Task: estimate the r²SCAN with a full core hole result for an O atom (neighbours Ga at 1.82 Å (which has 4 O), Ga at 1.84 Å (5 O), Zn at 2.10 Å (4 O)) in InGaZnO₄ in the amorphous phase (no defects, quench #2, broadening = 1 eV, energy calibrated to expt. ZnO peak) (remark: such values missed their lab check; a learned potential made the glass).
Answer: onset of the O K-edge absorption (where the cross-section reaches 0.25 Mb) 532.55 eV, centroid of the O K-edge absorption (over 528 to 548 eV) 538.50 eV, peak energy of the O K-edge absorption (1st of 3 peaks) 534.7 eV, peak energy of the O K-edge absorption (2nd of 3 peaks) 538.2 eV and peak energy of the O K-edge absorption (3rd of 3 peaks) 542.1 eV